glassy Al₂O₃–CaO (44.9 mol% Al₂O₃, 55.1 mol% CaO)
functional: r2SCAN
remark: a learned potential made the glass
εs: 9.668

glassy SiO₂-Al₂O₃ (molar ratio 96.4:3.6)
functional: r2SCAN
remark: a learned potential made the glass
εs: 4.019